Calculations on Sn₁₂As₂P₇ (P-3m1) with r2SCAN yield an average interband ε_2 from 800 to 2500 nm of 48.6, a volume-normalized absorption cross-section of a small spherical particle in water, averaged over λ = 700–1350 nm of 2.7 μm² per μm³ and a volume-normalized absorption cross-section of a small spherical particle in water, averaged over λ = 400–700 nm of 7.8 μm² per μm³.
Calculations on Na2CaPt (Cmcm) with r2SCAN yield an average interband ε_2 from 800 to 2500 nm of 25.7, a volume-normalized absorption cross-section of a small spherical particle in water, averaged over λ = 700–1350 nm of 8.8 μm² per μm³ and a volume-normalized absorption cross-section of a small spherical particle in water, averaged over λ = 400–700 nm of 46.9 μm² per μm³.